DFT results

harmonic transition-state theory on rev-vdW-DF2 predicts that Rh(CH₃)(PF₃)₂* → Rh(PF₃)₂* + CH₃* on Rh(211) (remark: this method missed its lab check on barriers) has a lg(k_fwd/s⁻¹) at 200 °C of 12.1, a lg(k_fwd/s⁻¹) at 300 °C of 12.3, a lg(k_fwd/s⁻¹) at 400 °C of 12.4 and a log10(k_rev/s⁻¹) at 300 °C, per site at unit coverages of 5.9. harmonic transition-state theory on rev-vdW-DF2 gives the reaction Me-amd* → CH3CNCH3* + CH3N* on Al-terminated RuAl(100) (Me-amd: N,N'-dimethylacetamidinate) (remark: this method missed its lab check on barriers) a lg(k_fwd/s⁻¹) at 200 °C of 0.7, a lg(k_fwd/s⁻¹) at 300 °C of 2.8, a lg(k_fwd/s⁻¹) at 400 °C of 4.2 and a log10(k_rev/s⁻¹) at 300 °C, per site at unit coverages of 8.0.